Calculated properties

compound, space group, case, functional, remark, surface energy [J/m²]
ZrTa2N, P4/nmm, "(100)-oriented surface, 9.9 Å film", PET-OMat-S (machine-learned potential), -, 2.30
TiTa4Mn5, P4/mmm, "(110)-oriented surface, 4.3 Å film", PET-OMat-S (machine-learned potential), -, 2.51
Ru4Rh, P-3m1, "(0001)-oriented surface, 21.3 Å film", DFT-r2SCAN, -, 2.15
ScPt5Zn4, P4/mmm, "(110) surface, 4.1 Å film", DFT-HSE06, doubtful: it includes the strain energy of another functional's geometry, 1.54